Sr-site-substituted SrTiO3 in the perovskite structure (1 Ca per 8 f.u.) (at zero stress) was studied in DFT-LDA (remark: not checked against measurements), where its energy relative to 0.875 perovskite SrTiO3 + 0.125 perovskite CaTiO3 equals 32.2 meV per formula unit.